First-principles data

Si₂CSn in Pmm2, No. 25, at 9 gigapascals; GGA-PBE; density of states within about 0.2 eV of the Fermi energy 0.241 states/eV per atom; Fermi velocity averaged over the Fermi surface 8.626 10⁵ m/s